Calculated properties

When SnCs3Sb3 [#8] is calculated with r2SCAN+rVV10, the computed energy band gap is 0.00 eV.
We ran HSE06 on CuRbBr3 [#139] and found that its computed energy band gap is 0.09 eV.
When K3Ag3CdBr8 [R-3m] is calculated with HSE06, the computed energy band gap is 3.55 eV.
When NaO3 [Imm2] is calculated with HSE06, the computed energy band gap is 3.33 eV.